First-principles data

compound & symmetry & system & method & remark & result \\
\hline
AlN (aluminum nitride) & - & Y–Mg defect pair (Y$_\text{Al}$–Mg$_\text{Al}$), q = +1, S = 1, approximate C1 symmetry & PBEsol on HSE06 geometries & - & net spin on all the Al atoms 0.04 electrons; net spin on all the Mg atoms 0.02 electrons; net spin on all the N atoms 1.89 electrons; net spin on all the Y atoms 0.05 electrons \\
α-aluminium oxide & R$\bar{3}$c & Ir at an interstitial site, 0 charge state, S = 1/2, symmetry close to C1 & HSE06 & this charge is never the stable one & net spin on all the Al atoms -0.01 electrons; net spin on all the Ir atoms 0.76 electrons; net spin on all the O atoms 0.26 electrons \\